First-principles data

crystal	system	theory	remark	IR intensity per cell with the field normal to the surface [km/mol]
OH-terminated α-cristobalite SiO2(101) with 4.9 single Si-OH groups per nm²	band of the O-H stretch of hydrogen-bonded OH bonded to Si (the lower in wavenumber of 2 such; one mode per cell) at the reacting site before the step Sn-O-H* + HfCl4 → Sn-O-HfCl3* + HCl (earlier: SnCl4 binds at O-H and loses Cl as HCl, then H2O replaces the grafted group's Cl with OH, releasing HCl (three times)), 1.6 nm² surface cell	rev-vdW-DF2	not checked against measurements	130
clean Si(001)-2×1	band of the wag of H bonded to Ge and Si (mixed with the torsion of GeH2 bonded to Ge; one mode per cell) at the reacting site after the step Ge2H6(g) → Ge2H5* + H* (at neighbouring atoms of two dimers in one row (bare Si and bare Si)), 2.4 nm² cell	rev-vdW-DF2	not checked against measurements; the product may have lower forms	0.9